Co3Ga (space group Fm-3m) / DFT (r2SCAN) (remark: doubtful; without LO-TO splitting) / top zone-centre optical mode 252 cm⁻¹